DFT results

AgPd₃La₂P₄ (No. 115) by r2SCAN (remark: metallic, and in good metals electrons carry most of the heat) → B/G 2.63, longitudinal acoustic velocity 4.93 km s⁻¹, sound velocity vT (shear mode) 2.48 km s⁻¹, average acoustic velocity 2.78 km s⁻¹, Debye temperature TD 313 K, κ_min 0.79 W m⁻¹ K⁻¹
Ga₂HgBr₆ (No. 15) by r2SCAN+rVV10 → average Bader charge of Hg 0.05 e, average Bader charge of Ga 1.37 e, average Bader charge of Br -0.47 e
Zn₅Au₇La (No. 44) by r2SCAN → unscreened Drude plasma energy 4.71 eV, minimum unscreened ħω_p over polarizations 4.36 eV, energy of the lowest-lying plasmon 11.17 eV, −Re(ε)/Im(ε) at a wavelength of 633 nm 0.85, solar-weighted absorptance of an optically thick sample 28 %, luminous transmittance T_lum for a 10 nm thin film 25 %
NpScCaO₆ (No. 163) by r2SCAN → O quadrupolar coupling constant CQ (absolute value) 1.86 MHz, max. NQR freq. (O) 0.556 MHz